Calculated properties

When BaGaHPb in P3m1 is calculated with r2SCAN+rVV10, the net moment is 0.00 μB per atom. When cubic double perovskite strontium aluminum niobate is calculated with r2SCAN+rVV10, the net moment is 0.00 μB per atom. We ran DFT (PBE) on cubic tantalum monocarbide and found that its net moment is 0.00 μB per atom. When ordered BeTe₀.₂₅Se₀.₇₅ in P3m1 is calculated with vdW-DF-cx, the net moment is 0.00 μB per atom. We ran DFT (r2SCAN) on AlGe₂LaNi in I4mm and found that its net moment is 0.00 μB per atom. We ran r2SCAN+rVV10 on Zr2N2S in P-3m1 and found that its net moment is 0.00 μB per atom. When Cs₄F₇Li₃ in P321 is calculated with DFT (LDA), the net moment is 0.00 μB per atom. When AsF₈Rh in P-1 is calculated with r2SCAN+rVV10, the net moment is 0.00 μB per atom.